DFT results

## LiMo₂O₄ (lithium molybdenum oxide) (Imma, No. 74), element: O, face: (0 0 1)
r²SCAN+U results
energy to create one oxygen vacancy on a crystal facet: 4.41 eV

## Ce₃FeC₃ (cerium iron carbide) (P6₃/m, No. 176)
r2SCAN results
E_form: -0.2 eV/atom

## Mg₃Si₂ (magnesium silicide) (P4/mbm, No. 127), interstitial O atom
revTPSS results
remark: sensitive to the k-mesh
binding energy (BE) of one additional O atom: 4.20 eV

## orthorhombic calcium hafnium oxide, neutral O-site vacancy, in the oxygen-rich limit
r2SCAN results
energy of formation: 7.2 eV

## Ta4Ga2N (Pbam), neutral N vacancy
r2SCAN results
change in net spin moment caused by a single vacancy: 0.00 μB

## Sc₆Te₂Se (C2/m, No. 12)
r²SCAN+rVV10 results
computed VBM–CBM gap: 0.0 eV

## BaLa₂O₂ (barium lanthanum oxide) (I4/mmm, No. 139), (107) slab
r2SCAN results
E_vac − E_F: 2.4 eV

## cubic dinitrogen tetraoxide
HSE06 results
computed direct band gap: 4.41 eV

## Ti₅Sb₃ (titanium antimonide) (P6₃/mcm, No. 193), (101̄0) slab
r2SCAN results
surface energy σ: 1.2 J/m²

## ScCrTeO6 (P321)
r2SCAN results
remark: the magnetic order is undecided
magnetic moment: 0.1 Bohr magnetons per atom

## Sc₂SnO₂ (scandium tin oxide) (I4/mmm, No. 139)
r2SCAN results
mean atomic volume: 17 Å³ per atom

## K₆PdGe₂ (potassium palladium germanide) (R3̄m, No. 166)
r2SCAN results
magnetic moment: 0.0 Bohr magnetons per atom

## CaTi₃N (calcium titanium nitride) (P4/mmm, No. 123), (100) slab
r2SCAN results
surface energy σ: 0.8 J/m²

## Cd₂SnGeP₄ (I4̄, No. 82), (110) slab, atoms: as cut
r²SCAN+rVV10 results
VBM depth below vacuum (semi-local functional): 5.23 eV
electron affinity (semilocal DFT): 4.17 eV

## MgCdSe₂ (magnesium cadmium selenide) (P4̄m2, No. 115), As incorporated on the Se sublattice
the study of a defect (r²SCAN+rVV10, against HSE06's band edges) results
E_f(defect) at E_F = (E_V + E_C)/2 for the most favorable chemical potentials: 1.33 eV

## FeCo₆Ga₅ intermetallic (P3̄m1, No. 164)
r2SCAN results
mean atomic volume: 12 Å³ per atom

## MgCdZn₂Se₄ (magnesium cadmium zinc selenide) (I4̄2m, No. 121)
r²SCAN+rVV10 results
shear modulus: 21 GPa
Young's modulus: 56 GPa

## double perovskite NaBa₂IO₆
r2SCAN results
mean atomic volume: 14 Å³ per atom

## BaSiO3 (R-3m), start: r²SCAN
G0W0 from r²SCAN results
minimum direct gap from r²SCAN-based G₀W₀: 6.65 eV
offset of the smallest direct gap above the band gap in G0W0 starting from r2SCAN: 0.28 eV

## V₇In intermetallic (I4/mmm, No. 139)
r2SCAN results
magnetic moment: 0.0 Bohr magnetons per atom

## Zn₄Te₃Se (Pmm2, No. 25)
the study of doping limits (r²SCAN+rVV10, against HSE06's band edges) results
n-type dopability limit below the conduction-band minimum (CBM): 0.27 eV
p-type doping limit above the VBM: -0.59 eV
lower of the n-type and p-type doping limits: -0.59 eV

## Co₂AlB₂ (cobalt aluminum boride) (Cmmm, No. 65), (111) slab
the study of adsorption in BEEF-vdW (on RPBE's structures) results
BEEF-vdW ensemble uncertainty in the O adsorption energy: 0.29 eV

## Ti₆Ga₂O (titanium gallium oxide) (Fm3̄m, No. 225)
HSE06 results
computed VBM–CBM gap: 0.3 eV

## Rb₂Ca₂Si₃O₉ (Pc, No. 7)
r²SCAN+rVV10 results
E_form: -3.0 eV/atom